RhCl(CO)₂ + PH₃ → RhH(PH₂)Cl(CO)₂ (gas phase, oxidative addition) by PBE0-D3(BJ)//ωB97X-D3(BJ) (remark: the same calculation in ωB97M-V missed its lab check on transition metals' reaction enthalpies; a species has a lower, rearranged form; the bond is only partly broken in the product) -> enthalpy of reaction at 298 K -50.7 kJ mol⁻¹
bare tetragonal SrTiO3(001), TiO2-ended, ordered monolayer of the phosphonic acid C8H19O3P (R-PO(OH)2 → RPO3H* + H*, R = octyl, H* on a surface anion), surface density 2.2 molecules per nm², 2 in each cell by rev-vdW-DF2 (remark: this kind of calculation missed its lab check; such tilts were far too large) -> mean chain tilt from the substrate normal 54.5 degrees
ruthenium silicide RuSi (space group Pm3̄m), V_Si migration, diffusion of the material's own atoms by optB86b-vdW on r2SCAN geometries (remark: not checked against measurements; activation energies built on it missed their lab check) -> E_m (3D) 1.76 eV
amorphous oxide of In and Ga in the atomic ratio 1:5, O atom (bonded to 3 Ga; 2.71 Å from the defect) at an O vacancy (charge +2; the missing O was bonded to 4 Ga; nearest metals Ga at 2.2 Å, Ga at 2.3 Å, Ga at 3.1 Å, Ga at 3.1 Å and Ga at 3.1 Å) by DFT (r2SCAN) (remark: such values missed their lab check; a learned potential made the glass; includes a lasting rearrangement of the glass) -> ¹⁷O NMR quadrupolar coupling parameter C_Q 4.69 MHz, EFG asymmetry parameter η 0.89
Ho-doped tetragonal (P42/nmc) HfO₂ with Ho on 6.25% of cation sites and compensating vacancies on 1.56% of O sites, stress-free, Hf₃₀Ho₂O₆₃ SQS supercell, one configuration by DFT (LDA) (remark: not checked against measurements) -> short lattice constant of the pseudocubic cell 5.019 angstrom, pseudocubic lattice parameter b_pc, with a_pc ≤ b_pc ≤ c_pc 5.029 angstrom, longest pseudocubic axis 5.082 angstrom
Si vacancy with added 3 H near the interface of HfO2/SiO2 on Si(001), 3.0 Å below the upper SiO₂/Si(001) interface (interface 1), in the Si by DFT (r2SCAN) (remark: one site in one model; the same calculation in HSE06 missed its lab check) -> E_t − E_v (+1/0), Si 0.07 eV, E_t − E_v (0/-1), Si 0.72 eV
silicon at the coincidence-lattice interface between the (001) faces of Cu and TiN, one solute atom per 0.83 nm², with TiN strained 1.5% and 1.5% to fit a 13:9 surface-cell match at 33.7° rotation by DFT (r2SCAN) (remark: this method missed its lab check; an idealized interface, with no sites tried inside the TiN) -> solute-induced change in the work of separation per solute atom in the Rice-Wang model, solute on the Cu side after fracture (negative = embrittling) -0.08 eV, areal change in interface separation energy caused by the solute, solute left on the Cu surface -0.02 J m⁻²
pristine anatase TiO₂(101), reaction Ti(CH3COO)4* + 4 H* (on O) → Ti vacancy holding 4 H + Ti(CH3COO)4(g) at a top Ti atom (originally bonded to 5 O), 1.55 nm² surface cell by RPBE//r2SCAN+rVV10 (remark: not checked against measurements; a state may be metastable; the last uptake includes an O atom's return to its site) -> energy change on desorption of the etch product 0.50 eV
Mo(PhMe)2 adsorbed on Mo(110) precovered with 9.1 O per nm², surface cell area 1.75 nm² by rev-vdW-DF2 (remark: includes a transfer of charge that depends on the cell, and is probably overstated) -> maximum Mo–C bond distance in the adsorbate 2.30 angstrom, maximum C–C bond distance in the adsorbate 1.50 angstrom
beta-Si₃N₄ (space group P6₃/m), Si-site Rh (Rh_Si), charge -1, spin 1, about C1 symmetry, nucleus: Si with 4 N at 1.66 to 1.75 Å, 3.11 Å from the atom with the most spin by hybrid DFT (HSE06) -> Voronoi spin population of the atom 0.015 electrons, atomic s spin population ρ_s (PAW sphere) 0.001 electrons, p contribution to the site's PAW-sphere spin magnetisation 0.003 electrons, integrated d spin density inside the atomic PAW sphere 0.006 electrons
aqueous Mo–N bond cleavage by H2O in MoO₂(OH)-NHMoO₂OH (oxidized Mo nitride surface cluster), neat H₂O, hydrolytic route, 3 added explicit H₂O by ωB97M-V/C-PCM//B3LYP-D4 (remark: this method missed its lab check; the change with temperature is unreliable; the metal has fewer neighbors than in many solids, so may react far more easily than its film; the metal may hold too few waters; ωB97M-V's barriers on metals are below measured ones; forms with a further bridge, which can be much lower, were left out) -> common logarithm of the transition-state theory (TST) rate per bond per second in pure water at 80 °C 8.4, common logarithm of the transition-state theory (TST) rate per bond per second in pure water at 160 °C 9.2
HfZrO4 (space group P-1), Sr on Zr's site, an ordered alloy, with the pure elements as reservoirs by r2SCAN with HSE06 band edges (remark: not checked against measurements) -> formation energy (E_F = E_g/2) 4.76 eV, defect charge state q (E_F at midgap) -2 e
4H-SiC (space group P6₃mc), C-S pair (Cᵢ–S_C), energetically preferred configuration in each charge state by DFT (r2SCAN) (remark: not checked against measurements) -> relaxation volume (charge state +1, electron reservoir at the VBM) 21.4 Å^3, defect relaxation volume in charge state +1 at E_F = E_CBM 21.7 Å^3, change in formation energy per unit tensile biaxial strain in the (001) plane for charge state +1 with the Fermi level at the valence band maximum -745 meV/%, rate of change of the formation energy with uniaxial-stress tensile strain along [100], q = +1, Fermi energy at the valence band edge, lowest value over orientations -402 meV/%, upper limit over orientations of the formation energy vs. tensile strain slope, uniaxial stress along [100], charge +1, Fermi energy at the valence band edge -139 meV/%
Ta (space group Im3̄m), fluorine atoms inserted at random interstitial positions, N_defects/N_sites = 3.0/100 by DFT (PBEsol) -> g(E_F), electronic density of states per atom at the Fermi level 1.1 states/(eV atom)
bare monoclinic ZrO2(-111), ordered monolayer of the carboxylic acid C7H5F9O2 (R-COOH → RCOO* + H*, R = 1H,1H,2H,2H-perfluorohexyl, H* on a surface anion), 3.38 molecules per nm², 3 per cell by rev-vdW-DF2 (remark: not checked against measurements) -> monolayer formation energy per molecule from the uncoated substrate and the vapor (negative values favorable) -2.51 eV, areal reaction energy ΔE/A (uncoated surface and gas as reference, ΔE < 0 favorable) -8.5 eV/nm²
zinc-blende BP, C interstitial (Cᵢ), neutral defects at 1e20 cm⁻³ by r2SCAN + T-matrix and Boltzmann transport (remark: this method missed its lab check) -> lattice thermal conductivity at 300 K with defect scattering from force-constant changes only (defect mass neglected) 144 W/(m·K)